When silver gallium germanide (Ag₆GaGe) (space group P6̄m2) (slab: large) is calculated with DFT (r2SCAN) (remark: −1.51 eV on another face), the adsorption energy of HCOO by r2SCAN is -1.03 eV.